First-principles data

a-SiO₂ (4.1 Si-CH₃/nm²), N atom (in a molecule with no bond to the surface; bonded to 2 N) of intact adsorbed benzotriazole, areal coverage of 0.69 per square nanometer / PBEsol ΔSCF on r²SCAN+rVV10 geometries (remark: not checked against measurements; one small patch, and a learned potential made the glass) / core-level N 1s binding-energy shift (relative to N bonded to 2 N in gaseous benzotriazole) -1.33 eV
beta-Si3N4 (space group P63/m), interstitial Ag, charge +1, atom: N with 3 Si at 1.76 to 1.77 Å and 1 Ag at 2.39 Å, 2.4 Å from the defect / r²SCAN ΔSCF (remark: such values missed their lab check) / N 1s XPS chemical shift vs. the equivalent site in the defect-free crystal 0.79 eV / N 1s binding energy minus its site-averaged value in the defect-free lattice 0.89 eV / initial-state component of the nitrogen 1s XPS chemical shift, referenced to the same crystallographic site in the defect-free host 1.03 eV / final-state relaxation contribution to the N 1s BE shift from the perfect-lattice value at the same site -0.24 eV
hydroxylated monoclinic HfO2(-111), with 2.3 terminal OH and 2.3 bridging OH per nm², N atom (in C6H18HfN3; bonded to 2 C and Hf) of the adsorbed product of the step O-H* + HfCp(NMe2)3 → O-Hf(NMe2)3* + CpH, coverage 0.76 per nm² / HSE06 ΔSCF on r²SCAN+rVV10 geometries (remark: not checked against measurements; the product may have lower forms) / N 1s core-level shift (CLS) from the N site with 2 C and one Hf as bonded neighbors in gas-phase Hf(C5H5)(NMe2)3 -0.23 eV
H/Si(100)-(2×1) (1 ML, one H per dimer atom), N atom (in C6H18N3Sn; bonded to 2 C and Sn; one of 3 alike) of the adsorbed product of the step Si-H* + Sn(NMe2)4 → Si-Sn(NMe2)3* + HNMe2, areal coverage of 0.85 per square nanometer / r²SCAN ΔSCF on r²SCAN+rVV10 geometries (remark: not checked against measurements; the product may have lower forms) / nitrogen 1s binding energy minus that of nitrogen bonded to 2 carbon atoms and one tin atom in gaseous Sn(NMe2)4 -1.32 eV / N 1s XPS binding energy shift due to initial-state effects, relative to N attached to 2 C and Sn in tetrakis(dimethylamino)tin (TDMASn) vapor 0.05 eV / final-state (screening) part of the N 1s shift (relative to N bonded to 2 C and Sn in gaseous Sn(NMe2)4) -1.37 eV
SiO₂/Si₃N₄ stack (structure 2), N atom (bonded to 2 Si at 1.62 to 1.63 Å with an angle of 127°; 0.0 Å from the defect's centre; 5.1 Å into the amorphous Si3N4 from the interface) at an N dangling bond (backed by two Si) (charge -1; 5.1 Å into the amorphous Si3N4 from the interface) in a stack / PBEsol ΔSCF on HSE06 geometries (remark: atoms' shifts narrowly missed their lab check; one small model of the interface) / N 1s binding energy shift relative to the average inside the defect-free amorphous Si₃N₄ -2.66 eV / ΔE_init(N 1s) relative to the mean binding energy inside defect-free a-Si₃N₄ -2.55 eV / final-state shift ΔEFS(N 1s) vs. the mean line inside a-Si₃N₄ without the defect -0.11 eV
Mo(110) (clean surface), N atom (in C6H18HfN3; bonded to 2 C and Hf) of the adsorbed product of the step Hf(NMe2)4 → Hf(NMe2)3* + NMe2*, areal coverage of 0.89 per square nanometer / PBEsol ΔSCF on r²SCAN+rVV10 geometries (remark: not checked against measurements; the product may have lower forms; the hole is probably overscreened in this small cell; a charge-transfer final state, so the main line may lie higher) / N 1s core-electron binding energy shift (ΔCEBE) from N attached to 2 C and one Hf in an isolated Hf(NMe2)4 molecule after adding the work function of the surface without adsorbate -0.06 eV
Ru(0001) (clean surface), N atom (bonded to 2 H, and to 2 Ru of the surface) of intact adsorbed NH2, areal coverage of 0.99 per square nanometer / RPBE ΔSCF on r²SCAN+rVV10 geometries (remark: not checked against measurements) / N 1s chemical shift from nitrogen bonded to 3 H in the free NH₃ molecule, vacuum-referenced by adding the adsorbate-free surface's work function -2.60 eV
GaN, nitrogen-on-gallium antisite defect, charge 0, atom: N with 3 Ga at 1.84 Å, 2.7 Å from the defect / PBEsol ΔSCF on r²SCAN geometries (remark: such values missed their lab check) / ΔBE(N 1s) vs. defect-free bulk -1.65 eV
pristine CoSi₂(111) terminated by a complete Si–Co–Si triple layer, N atom (bonded to 3 H, and to Si of the surface) of intact adsorbed NH3, areal coverage of 0.91 per square nanometer / RPBE ΔSCF on r²SCAN+rVV10 geometries (remark: not checked against measurements) / N 1s chemical shift from nitrogen bonded to 3 H in the free NH₃ molecule, vacuum-referenced by adding the adsorbate-free surface's work function 0.75 eV
Ir(111) (clean surface), N atom (in C2H6N; bonded to 2 C, and to Ir of the surface) of reacted ZrCp(NMe2)3 (split into C9H17N2Zr (on Ir) and C2H6N (on Ir)), areal coverage of 0.98 per square nanometer / PBEsol ΔSCF on r²SCAN+rVV10 geometries (remark: not checked against measurements; other products may be lower) / N 1s core-level shift with respect to N bound to 2 C and Zr in gaseous ZrCp(NMe2)3 after adding the adsorbate-free surface's work function 0.65 eV
AlN, yttrium substituting for aluminum, charge 0, atom: N with 3 Al at 1.85 to 1.86 Å and 1 Y at 2.16 Å, 2.2 Å from the defect / PBEsol ΔSCF on r²SCAN geometries (remark: such values missed their lab check) / ΔBE(N 1s) vs. defect-free bulk -0.54 eV
amorphous InGaZnO₄ surface with OH at an areal density of 6.9 nm⁻², N atom (in C8H25N4Zr; bonded to 2 C and Zr; one of 2 alike) of reacted Zr(NMe2)4 (turned into C8H25N4Zr (with H from the slab, on Ga and O)), areal coverage of 0.86 per square nanometer / HSE06 ΔSCF on r²SCAN+rVV10 geometries (remark: not checked against measurements; one small patch, and a learned potential made the glass; the surface is metastable, as it has a lower form; other products may be lower) / change in N 1s binding energy from that of N bonded to 2 C and Zr in tetrakis(dimethylamino)zirconium vapour -0.57 eV